Within r2SCAN shifted to the HSE06 gap, K3CdB5O10 (No. 14) is found to have a refractive index at long wavelengths of 1.56, an electronic permittivity of 2.44, a refractive index at 589 nm of 1.57, a birefringence at long wavelengths of 0.015, a birefringence at 589 nm of 0.015 and a Abbe number of 66.
Within r2SCAN+U, MgMnO(PO4) (No. 9) is found to have a magnetic moment of 0.00 μB/atom.
Within DFT (r2SCAN), La4RuCu (No. 15) is found to have a wavelength (dip in reflectance) of 410 nm and a reflectance (dip in reflectance) of 45 %.
Mn2TeI8 (No. 12) was studied in r2SCAN+U+rVV10, where its volume equals 40.5 Å³/atom.